Simulation summary

With r²SCAN, we obtain for trigonal KPtAtO6 [P312] an electron density-of-states effective mass of 2.6 m₀, a Nc at 300 K of 1e+20 cm^-3, an energy distance from the lowest conduction band to the next of 2.04 eV, an effective mass of holes of 4.5 m₀, a DOS effective mass m*_DOS (holes) of 11 m₀ and an effective density of states for holes at T = 300 K of 8.6e+20 cm^-3.

Calculations on hexagonal ZnNiOS [P63mc] with r²SCAN yield an electron density-of-states effective mass of 4.1 m₀, a Nc at 300 K of 2.1e+20 cm^-3, a separation between the lowest conduction band and the next one of the same spin of 0.00 eV, an effective mass of holes of 1.8 m₀, a DOS effective mass m*_DOS (holes) of 4.5 m₀ and an effective density of states for holes at T = 300 K of 2.4e+20 cm^-3.

Calculations on orthorhombic SrYAuSe2S [Cmcm] with r²SCAN yield an electron density-of-states effective mass of 0.34 m₀, a Nc at 300 K of 5.1e+18 cm^-3, an energy distance from the lowest conduction band to the next of 0.24 eV, an effective mass of holes of 0.59 m₀, a DOS effective mass m*_DOS (holes) of 0.69 m₀ and an effective density of states for holes at T = 300 K of 1.4e+19 cm^-3.

Calculations on monoclinic KSc(SO4)2 [C2/m] with r²SCAN yield an electron density-of-states effective mass of 6.6 m₀, a Nc at 300 K of 4.2e+20 cm^-3, an energy distance from the lowest conduction band to the next of 0.17 eV, an effective mass of holes of 3.9 m₀, a DOS effective mass m*_DOS (holes) of 8.0 m₀ and an effective density of states for holes at T = 300 K of 5.7e+20 cm^-3.

Calculations on orthorhombic Ba3La2Cr2Ti3O15 [Cmmm] with r2SCAN+U yield an electron density-of-states effective mass of 5.3 m₀, a Nc at 300 K of 3e+20 cm^-3, a separation between the lowest conduction band and the next one of the same spin of 0.00 eV, an effective mass of holes of 6.9 m₀, a DOS effective mass m*_DOS (holes) of 10 m₀ and an effective density of states for holes at T = 300 K of 8.2e+20 cm^-3.

Calculations on monoclinic LiCd2InSe4 [Cm] with r2SCAN+rVV10 yield an electron density-of-states effective mass of 0.16 m₀, a Nc at 300 K of 1.7e+18 cm^-3, an energy distance from the lowest conduction band to the next of 1.08 eV, an effective mass of holes of 0.97 m₀, a DOS effective mass m*_DOS (holes) of 1.2 m₀ and an effective density of states for holes at T = 300 K of 3.3e+19 cm^-3.

With r2SCAN+rVV10, we obtain for monoclinic BiSb3Te6 [P21/m] an electron density-of-states effective mass of 0.70 m₀, a Nc at 300 K of 1.5e+19 cm^-3, an energy distance from the lowest conduction band to the next of 0.10 eV, an effective mass of holes of 0.42 m₀, a DOS effective mass m*_DOS (holes) of 0.85 m₀ and an effective density of states for holes at T = 300 K of 2e+19 cm^-3.

With r2SCAN+U, we obtain for tetragonal LaYMo2O8 [I-4] an electron density-of-states effective mass of 5.5 m₀, a Nc at 300 K of 3.3e+20 cm^-3, a separation between the lowest conduction band and the next one of the same spin of 0.11 eV, an effective mass of holes of 4.7 m₀, a DOS effective mass m*_DOS (holes) of 4.7 m₀ and an effective density of states for holes at T = 300 K of 2.5e+20 cm^-3.

Calculations on Rb2Zn2Se2S [C2/m] with r2SCAN+rVV10 yield an electron density-of-states effective mass of 0.25 m₀, a Nc at 300 K of 3.1e+18 cm^-3, an energy distance from the lowest conduction band to the next of 0.93 eV, an effective mass of holes of 1.2 m₀, a DOS effective mass m*_DOS (holes) of 3.6 m₀ and an effective density of states for holes at T = 300 K of 1.7e+20 cm^-3.

With r²SCAN, we obtain for CaBeF4 [I41/a] an electron density-of-states effective mass of 0.57 m₀, a Nc at 300 K of 1.1e+19 cm^-3, an energy distance from the lowest conduction band to the next of 0.62 eV, an effective mass of holes of 9.8 m₀, a DOS effective mass m*_DOS (holes) of 18 m₀ and an effective density of states for holes at T = 300 K of 2e+21 cm^-3.

Calculations on monoclinic BaAl4Te7 [Pc] with r2SCAN+rVV10 yield an electron density-of-states effective mass of 0.53 m₀, a Nc at 300 K of 9.7e+18 cm^-3, an energy distance from the lowest conduction band to the next of 0.18 eV, an effective mass of holes of 1.5 m₀, a DOS effective mass m*_DOS (holes) of 1.9 m₀ and an effective density of states for holes at T = 300 K of 6.6e+19 cm^-3.

Calculations on orthorhombic Rb2NaI3 [Immm] with r2SCAN+rVV10 yield an electron density-of-states effective mass of 0.33 m₀, a Nc at 300 K of 4.7e+18 cm^-3, an energy distance from the lowest conduction band to the next of 1.47 eV, an effective mass of holes of 2.3 m₀, a DOS effective mass m*_DOS (holes) of 2.5 m₀ and an effective density of states for holes at T = 300 K of 1e+20 cm^-3.

Calculations on monoclinic NbSeCl3 [P2/c] with r2SCAN+rVV10 yield an electron density-of-states effective mass of 2.2 m₀, a Nc at 300 K of 7.9e+19 cm^-3, an energy distance from the lowest conduction band to the next of 0.27 eV, an effective mass of holes of 2.1 m₀, a DOS effective mass m*_DOS (holes) of 2.0 m₀ and an effective density of states for holes at T = 300 K of 7.3e+19 cm^-3.

Calculations on monoclinic Tl3Sm2TbS6 [C2/m] with r2SCAN+rVV10 yield an electron density-of-states effective mass of 3.6 m₀, a Nc at 300 K of 1.7e+20 cm^-3, an energy distance from the lowest conduction band to the next of 0.08 eV, an effective mass of holes of 0.36 m₀, a DOS effective mass m*_DOS (holes) of 0.38 m₀ and an effective density of states for holes at T = 300 K of 6e+18 cm^-3.

With r²SCAN, we obtain for Na2CdUS4 [P2/m] an electron density-of-states effective mass of 4.1 m₀, a Nc at 300 K of 2e+20 cm^-3, a separation between the lowest conduction band and the next one of the same spin of 0.12 eV, an energy separation to the opposite-spin conduction band minimum of 0.81 eV, an effective mass of holes of 2.4 m₀ and a DOS effective mass m*_DOS (holes) of 5.1 m₀.

Calculations on cubic Cs2TlPCl6 [Fm-3m] with r2SCAN+rVV10 yield an electron density-of-states effective mass of 1.2 m₀, a Nc at 300 K of 3.4e+19 cm^-3, an energy distance from the lowest conduction band to the next of 0.00 eV, an effective mass of holes of 0.12 m₀, a DOS effective mass m*_DOS (holes) of 0.12 m₀ and an effective density of states for holes at T = 300 K of 1e+18 cm^-3.

Calculations on orthorhombic TlGdZnSe3 [Cmcm] with r2SCAN+rVV10 yield an electron density-of-states effective mass of 2.3 m₀, a Nc at 300 K of 8.9e+19 cm^-3, a separation between the lowest conduction band and the next one of the same spin of 0.00 eV, an effective mass of holes of 0.78 m₀, a DOS effective mass m*_DOS (holes) of 1.3 m₀ and an effective density of states for holes at T = 300 K of 3.5e+19 cm^-3.

Calculations on TlBeSbCl6 [P3] with r2SCAN+rVV10 yield an electron density-of-states effective mass of 6.0 m₀, a Nc at 300 K of 3.7e+20 cm^-3, an energy distance from the lowest conduction band to the next of 0.33 eV, an effective mass of holes of 6.0 m₀, a DOS effective mass m*_DOS (holes) of 8.7 m₀ and an effective density of states for holes at T = 300 K of 6.4e+20 cm^-3.

Calculations on monoclinic AgFeF5 [C2/c] with r2SCAN+U yield an electron density-of-states effective mass of 12 m₀, a Nc at 300 K of 1e+21 cm^-3, a separation between the lowest conduction band and the next one of the same spin of 1.71 eV, an effective mass of holes of 2.2 m₀, a DOS effective mass m*_DOS (holes) of 2.6 m₀ and an effective density of states for holes at T = 300 K of 1.1e+20 cm^-3.

With r2SCAN+rVV10, we obtain for cubic Fr2NaLaBr6 [Fm-3m] an electron density-of-states effective mass of 24 m₀, a Nc at 300 K of 3e+21 cm^-3, an energy distance from the lowest conduction band to the next of 0.06 eV, an effective mass of holes of 2.0 m₀, a DOS effective mass m*_DOS (holes) of 7.8 m₀ and an effective density of states for holes at T = 300 K of 5.4e+20 cm^-3.

With r²SCAN, we obtain for Zn(IO3)2 [P21] an electron density-of-states effective mass of 2.1 m₀, a Nc at 300 K of 7.9e+19 cm^-3, an energy distance from the lowest conduction band to the next of 0.20 eV, an effective mass of holes of 4.2 m₀, a DOS effective mass m*_DOS (holes) of 8.7 m₀ and an effective density of states for holes at T = 300 K of 6.4e+20 cm^-3.

With r²SCAN, we obtain for Mg3IO6 [R-3] an electron density-of-states effective mass of 1.5 m₀, a Nc at 300 K of 4.8e+19 cm^-3, an energy distance from the lowest conduction band to the next of 1.74 eV, an effective mass of holes of 9.2 m₀, a DOS effective mass m*_DOS (holes) of 14 m₀ and an effective density of states for holes at T = 300 K of 1.3e+21 cm^-3.

With r2SCAN+rVV10, we obtain for Be(H2PO2)2 [P41212] an electron density-of-states effective mass of 3.8 m₀, a Nc at 300 K of 1.8e+20 cm^-3, an energy distance from the lowest conduction band to the next of 0.00 eV, an effective mass of holes of 3.6 m₀, a DOS effective mass m*_DOS (holes) of 5.8 m₀ and an effective density of states for holes at T = 300 K of 3.5e+20 cm^-3.

With r2SCAN+U, we obtain for triclinic MgV4O10 [P-1] an electron density-of-states effective mass of 2.3 m₀, a Nc at 300 K of 8.5e+19 cm^-3, a separation between the lowest conduction band and the next one of the same spin of 0.28 eV, an energy separation to the opposite-spin conduction band minimum of 0.51 eV, an effective mass of holes of 3.4 m₀ and a DOS effective mass m*_DOS (holes) of 3.9 m₀.

With r²SCAN, we obtain for tetragonal Hf2Pt2InBi [I-42d] an electron density-of-states effective mass of 1.1 m₀, a Nc at 300 K of 3.1e+19 cm^-3, an energy distance from the lowest conduction band to the next of 0.00 eV, an effective mass of holes of 0.69 m₀, a DOS effective mass m*_DOS (holes) of 2.2 m₀ and an effective density of states for holes at T = 300 K of 8e+19 cm^-3.

Calculations on trigonal NaLiReCl6 [P-31c] with r²SCAN yield an electron density-of-states effective mass of 11 m₀, a Nc at 300 K of 9.3e+20 cm^-3, a separation between the lowest conduction band and the next one of the same spin of 0.00 eV, an effective mass of holes of 6.4 m₀, a DOS effective mass m*_DOS (holes) of 6.0 m₀ and an effective density of states for holes at T = 300 K of 3.7e+20 cm^-3.

With r2SCAN+rVV10, we obtain for K2ThI2Br4 [I4/mmm] an electron density-of-states effective mass of 4.5 m₀, a Nc at 300 K of 2.4e+20 cm^-3, an energy distance from the lowest conduction band to the next of 0.13 eV, an effective mass of holes of 1.4 m₀, a DOS effective mass m*_DOS (holes) of 3.9 m₀ and an effective density of states for holes at T = 300 K of 1.9e+20 cm^-3.

Calculations on CaCO3·6H2O [C2/c] with r2SCAN+rVV10 yield an electron density-of-states effective mass of 0.58 m₀, a Nc at 300 K of 1.1e+19 cm^-3, an energy distance from the lowest conduction band to the next of 0.95 eV, a DOS effective mass m*_DOS (holes) of 36 m₀, an effective density of states for holes at T = 300 K of 5.3e+21 cm^-3 and a VB1–VB2 splitting of 0.00 eV.

Calculations on rhombohedral Li3Sc3HfSe8 [R-3m] with r²SCAN yield an electron density-of-states effective mass of 0.85 m₀, a Nc at 300 K of 2e+19 cm^-3, an energy distance from the lowest conduction band to the next of 0.03 eV, an effective mass of holes of 0.53 m₀, a DOS effective mass m*_DOS (holes) of 1.3 m₀ and an effective density of states for holes at T = 300 K of 3.8e+19 cm^-3.

Calculations on monoclinic AuGeAs [C2] with r²SCAN yield an electron density-of-states effective mass of 0.51 m₀, a Nc at 300 K of 9.2e+18 cm^-3, an energy distance from the lowest conduction band to the next of 0.51 eV, an effective mass of holes of 0.21 m₀, a DOS effective mass m*_DOS (holes) of 0.66 m₀ and an effective density of states for holes at T = 300 K of 1.4e+19 cm^-3.

With r²SCAN, we obtain for monoclinic Na3Ce2NpS6 [C2/m] an electron density-of-states effective mass of 1.2 m₀, a Nc at 300 K of 3.2e+19 cm^-3, a separation between the lowest conduction band and the next one of the same spin of 0.10 eV, an energy separation to the opposite-spin conduction band minimum of 0.33 eV, a DOS effective mass m*_DOS (holes) of 17 m₀ and an effective density of states for holes at T = 300 K of 1.7e+21 cm^-3.

Calculations on K2Ce2HfS6 [C2/m] with r2SCAN+rVV10 yield an electron density-of-states effective mass of 0.83 m₀, a Nc at 300 K of 1.9e+19 cm^-3, a separation between the lowest conduction band and the next one of the same spin of 0.20 eV, an energy separation to the opposite-spin conduction band minimum of 0.13 eV, an effective mass of holes of 42 m₀ and a DOS effective mass m*_DOS (holes) of 13 m₀.